| Crystal | Space group | System | Method | Result |
|---|---|---|---|---|
| VSnS3Se | Pm, No. 6 | cell parameters taken from TaSnS3Se | r2SCAN+rVV10 | average nearest-neighbor distance 2.457 Å; mean distance d_avg of the 6 nearest atoms from the V site 2.483 Å |
| LiCa2AgCl6 | R3, No. 146 | - | DFT (r2SCAN) | median photon energy of the optical transitions 9.724 eV |